First-principles data

Within r2SCAN, Ni5GaSi in P4/mmm, tetragonal is found to have a formation energy of -0.32 eV/atom.
Within r2SCAN, NbVW6 in Cmmm, orthorhombic is found to have an absorption of a small sphere in water (400 to 700 nm) of 11 μm²/μm³ and an absorption of a small sphere in water (700 to 1350 nm) of 4.2 μm²/μm³.
Within r2SCAN, Zr6BiSb in Pm-3 is found to have a formation energy of -0.37 eV/atom.
Within r2SCAN+rVV10, TlGa2I3 in I4/mmm, tetragonal is found to have a nearest neighbours (Ga–I) of 3.17 Å and a nearest neighbours (Tl–I) of 3.35 Å.
Within r2SCAN+U, K2NiF5 in P4/mmm is found to have an electron effective mass of 41.00 m_e.
Within r2SCAN+rVV10, BaZrP in P4/nmm is found to have a states at the Fermi level per eV per atom of its element (Ba 5d) of 0.36, a states at the Fermi level per eV per atom of its element (Zr 4d) of 0.84 and a states at the Fermi level per eV per atom of its element (P 3p) of 0.065.
Within r2SCAN + spin-orbit coupling, FrPbBi in Imm2, orthorhombic is found to have a valence spin splitting of 85 meV, a valence spin splitting coefficient α of 0.67 eV Å and a conduction spin splitting of 130 meV.
Within r2SCAN, lanthanum oxynitrate in Pmmn, orthorhombic is found to have a formation energy of -1.79 eV/atom.